Simulation summary

PET-OMAD-S (machine-learned potential) predicts that Mg2CuAlSe4 (I-42m) has a G_Hill of 19.23 GPa, an E_Hill of 51.72 GPa, a single-crystal elastic constant C11 of 70.53 GPa, a single-crystal elastic constant C12 of 47.24 GPa, a single-crystal elastic constant C13 of 47.68 GPa and a single-crystal elastic constant C33 of 74.80 GPa. PET-OMAD-S (machine-learned potential) predicts that CuCd2AlS4 (I-4) has a G_Hill of 23.79 GPa, an E_Hill of 64.30 GPa, a single-crystal elastic constant C11 of 92.64 GPa, a single-crystal elastic constant C12 of 63.83 GPa, a single-crystal elastic constant C13 of 62.29 GPa and a single-crystal elastic constant C33 of 87.35 GPa. DFT-PBEsol gives K2LiI2Br (Immm) a G_Hill of 7.24 GPa, an E_Hill of 18.67 GPa, a Poisson's ratio (Voigt–Reuss–Hill average) of 0.290, a vL (polycrystal) of 2.726 km s⁻¹ and a transverse sound velocity vt of the polycrystalline aggregate of 1.483 km s⁻¹. PET-OMat-S (machine-learned potential) gives B4N2PAs (P3m1) a G_Hill of 124.3 GPa, an E_Hill of 306.8 GPa, a single-crystal elastic constant C11 of 304.9 GPa, a single-crystal elastic constant C12 of 129.2 GPa, a single-crystal elastic constant C13 of 87.02 GPa and a single-crystal elastic constant C33 of 550.8 GPa. DFT (LDA) gives LiAlS2 (P-4m2) a G_Hill of 21.67 GPa, an E_Hill of 57.48 GPa, a single-crystal elastic constant C11 of 117.3 GPa, a single-crystal elastic constant C12 of 18.41 GPa and a single-crystal elastic constant C13 of 39.19 GPa. DFT-PBEsol gives Zr2Ni2GaSb (I-42d) a G_Hill of 80.08 GPa, an E_Hill of 201.6 GPa, a single-crystal elastic constant C11 of 257.8 GPa, a single-crystal elastic constant C12 of 81.15 GPa, a single-crystal elastic constant C13 of 80.40 GPa and a single-crystal elastic constant C33 of 253.5 GPa. PET-MAD-S 1.6 (machine-learned potential) gives LiZrIn6 (P4/mmm) a G_Hill of 26.51 GPa, an E_Hill of 69.05 GPa, a single-crystal elastic constant C11 of 93.87 GPa, a single-crystal elastic constant C12 of 47.10 GPa, a single-crystal elastic constant C13 of 37.99 GPa and a single-crystal elastic constant C33 of 90.98 GPa. PET-MAD-S 1.6 (machine-learned potential) predicts that PbWF6 (Fm-3m) has a G_Hill of 13.14 GPa, an E_Hill of 36.28 GPa, a single-crystal elastic constant C11 of 115.0 GPa, a single-crystal elastic constant C12 of 18.70 GPa, a single-crystal elastic constant C44 of 3.19 GPa and a Poisson's ratio (Voigt–Reuss–Hill average) of 0.381. PET-OMat-S (machine-learned potential) predicts that CoWF6 (R-3) has a G_Hill of 18.72 GPa, an E_Hill of 45.70 GPa, a single-crystal elastic constant C11 of 47.34 GPa, a single-crystal elastic constant C12 of 3.64 GPa, a single-crystal elastic constant C13 of 24.63 GPa and a single-crystal elastic constant C33 of 60.39 GPa. SevenNet-0 (machine-learned potential) predicts that YAuInGa4 (P4/mmm) has a G_Hill of 8.43 GPa, an E_Hill of 24.22 GPa, a single-crystal elastic constant C11 of 80.19 GPa, a single-crystal elastic constant C12 of 55.07 GPa, a single-crystal elastic constant C13 of 55.78 GPa and a single-crystal elastic constant C33 of 83.81 GPa. SevenNet-l3i5 (machine-learned potential) gives MgAs2O6 (P-31m) a G_Hill of 70.88 GPa, an E_Hill of 180.5 GPa, a single-crystal elastic constant C11 of 308.9 GPa, a single-crystal elastic constant C12 of 126.7 GPa, a single-crystal elastic constant C13 of 54.01 GPa and a single-crystal elastic constant C33 of 177.7 GPa. DFT-PBEsol predicts that BaHfSb2O8 (P-3m1) has a G_Hill of 23.65 GPa, an E_Hill of 62.99 GPa, a single-crystal elastic constant C11 of 119.8 GPa, a single-crystal elastic constant C12 of 74.45 GPa and a single-crystal elastic constant C13 of 25.77 GPa. PET-MAD-S 1.6 (machine-learned potential) gives Si3Ge3N8 (R-3m) a G_Hill of 215.8 GPa, an E_Hill of 515.1 GPa, a single-crystal elastic constant C11 of 614.4 GPa, a single-crystal elastic constant C12 of 142.1 GPa, a single-crystal elastic constant C13 of 89.95 GPa and a single-crystal elastic constant C33 of 645.9 GPa. MACE-MPA-0+D3(BJ) (machine-learned potential) predicts that Cd2Hg2Se3S (C2) has a G_Hill of 10.85 GPa, an E_Hill of 30.20 GPa, a maximum zone-centre vibrational frequency of the computational cell of 251.3 1/cm, an enthalpy of mixing ΔH_mix from the I-42d end members CdHgSe2 and CdHgS2 of 1.607 meV atom⁻¹, a Poisson's ratio (Voigt–Reuss–Hill average) of 0.391 and a vL (polycrystal) of 3.046 km s⁻¹. DFT (LDA) predicts that NaBeSb (P-6m2) has a G_Hill of 20.27 GPa, an E_Hill of 51.67 GPa, a single-crystal elastic constant C11 of 130.2 GPa, a single-crystal elastic constant C12 of 38.70 GPa, a single-crystal elastic constant C13 of 5.62 GPa and a single-crystal elastic constant C33 of 44.14 GPa. SevenNet-0 (machine-learned potential) predicts that Nb4ZnAlC2 (P-6m2) has a G_Hill of 48.89 GPa, an E_Hill of 131.8 GPa, a single-crystal elastic constant C11 of 204.6 GPa, a single-crystal elastic constant C12 of 110.3 GPa, a single-crystal elastic constant C13 of 116.1 GPa and a single-crystal elastic constant C33 of 210.6 GPa. PET-OMAD-S (machine-learned potential) gives Nb6CN2 (P312) a G_Hill of 101.9 GPa, an E_Hill of 265.9 GPa, a single-crystal elastic constant C11 of 350.4 GPa, a single-crystal elastic constant C12 of 150.9 GPa, a single-crystal elastic constant C13 of 172.2 GPa and a single-crystal elastic constant C33 of 351.5 GPa. PET-MAD-S 1.6+D3(BJ) (machine-learned potential) gives Hg4At3Br5 (Cm) a G_Hill of 5.26 GPa, an E_Hill of 13.50 GPa, a maximum zone-centre vibrational frequency of the computational cell of 229.8 1/cm, an enthalpy of mixing ΔH_mix from the Cmc21 end members HgAt2 and HgBr2 of 15.85 meV atom⁻¹ and a Poisson's ratio (Voigt–Reuss–Hill average) of 0.284. DFT-PBEsol gives Cd2MgS2Te (Imm2) a G_Hill of 15.17 GPa, an E_Hill of 41.43 GPa, a Poisson's ratio (Voigt–Reuss–Hill average) of 0.365, a vL (polycrystal) of 3.982 km s⁻¹ and a transverse sound velocity vt of the polycrystalline aggregate of 1.833 km s⁻¹. SevenNet-0 (machine-learned potential) gives TaTiC (P31m) a G_Hill of 68.83 GPa, an E_Hill of 187.2 GPa, a single-crystal elastic constant C11 of 317.1 GPa, a single-crystal elastic constant C12 of 186.5 GPa, a single-crystal elastic constant C13 of 176.4 GPa and a single-crystal elastic constant C33 of 298.9 GPa. SevenNet-0+D3(BJ) (machine-learned potential) predicts that SiSbH (P3m1) has a G_Hill of 9.35 GPa, an E_Hill of 25.07 GPa, a single-crystal elastic constant C11 of 55.50 GPa, a single-crystal elastic constant C12 of 27.22 GPa, a single-crystal elastic constant C13 of 17.90 GPa and a single-crystal elastic constant C33 of 25.22 GPa. DFT-PBEsol predicts that AgCuCdSnSe2S2 (P1) has a G_Hill of 18.70 GPa, an E_Hill of 50.98 GPa, a maximum zone-centre vibrational frequency of the computational cell of 304.9 1/cm, an enthalpy of mixing ΔH_mix from the I-4 end members AgCuCdSnSe4 and AgCuCdSnS4 of 1.210 meV atom⁻¹, a Poisson's ratio (Voigt–Reuss–Hill average) of 0.363 and a vL (polycrystal) of 3.992 km s⁻¹. SevenNet-0+D3(BJ) (machine-learned potential) predicts that BiSb3STe5 (Pm) has a G_Hill of 11.99 GPa, an E_Hill of 32.74 GPa and a Poisson's ratio (Voigt–Reuss–Hill average) of 0.365. optPBE-vdW predicts that Na2YScSe4 (P2/m) has a G_Hill of 27.86 GPa, an E_Hill of 68.60 GPa, a Poisson's ratio (Voigt–Reuss–Hill average) of 0.231, a vL (polycrystal) of 4.373 km s⁻¹, a transverse sound velocity vt of the polycrystalline aggregate of 2.587 km s⁻¹ and a θD from the mean sound velocity of 292.9 K. PET-MAD-S 1.6 (machine-learned potential) predicts that Sr3STe2 (I4/mmm) has a G_Hill of 24.94 GPa, an E_Hill of 61.53 GPa, a single-crystal elastic constant C11 of 69.89 GPa, a single-crystal elastic constant C12 of 31.08 GPa, a single-crystal elastic constant C13 of 13.21 GPa and a single-crystal elastic constant C33 of 91.84 GPa. PET-OMAD-S (machine-learned potential) gives CdZn5STe5 (Cm) a G_Hill of 21.79 GPa, an E_Hill of 57.01 GPa, a maximum zone-centre vibrational frequency of the computational cell of 289.3 1/cm, a Poisson's ratio (Voigt–Reuss–Hill average) of 0.308, a vL (polycrystal) of 3.743 km s⁻¹ and a transverse sound velocity vt of the polycrystalline aggregate of 1.971 km s⁻¹. DFT-PBEsol predicts that KCdP (P-6m2) has a G_Hill of 19.46 GPa, an E_Hill of 48.84 GPa, a single-crystal elastic constant C11 of 99.92 GPa, a single-crystal elastic constant C12 of 41.87 GPa and a single-crystal elastic constant C13 of 6.58 GPa. PET-MAD-S 1.6 (machine-learned potential) predicts that FrNa2AsS4 (I-42m) has a G_Hill of 5.28 GPa, an E_Hill of 14.74 GPa, a single-crystal elastic constant C11 of 41.13 GPa, a single-crystal elastic constant C12 of 23.71 GPa, a single-crystal elastic constant C13 of 15.29 GPa and a single-crystal elastic constant C33 of 29.81 GPa. DFT-PBEsol predicts that SnSiO4 (Cmmm) has a G_Hill of 128.6 GPa, an E_Hill of 327.5 GPa, a Poisson's ratio (Voigt–Reuss–Hill average) of 0.274, a vL (polycrystal) of 8.393 km s⁻¹ and a transverse sound velocity vt of the polycrystalline aggregate of 4.683 km s⁻¹. SevenNet-l3i5 (machine-learned potential) predicts that OsBi2 (Pnnm) has a G_Hill of 24.25 GPa, an E_Hill of 67.34 GPa, a Poisson's ratio (Voigt–Reuss–Hill average) of 0.389, a vL (polycrystal) of 3.108 km s⁻¹, a transverse sound velocity vt of the polycrystalline aggregate of 1.326 km s⁻¹ and a θD from the mean sound velocity of 153.8 K. DFT-PBEsol gives HgZnSe2 (P3m1) a G_Hill of 18.55 GPa, an E_Hill of 50.10 GPa, a single-crystal elastic constant C11 of 77.06 GPa, a single-crystal elastic constant C12 of 43.46 GPa, a single-crystal elastic constant C13 of 39.67 GPa and a single-crystal elastic constant C33 of 106.2 GPa. PET-OMat-S+D3(BJ) (machine-learned potential) predicts that PtSe2Br6 (P-1) has a G_Hill of 5.03 GPa, an E_Hill of 13.35 GPa and a Poisson's ratio (Voigt–Reuss–Hill average) of 0.328.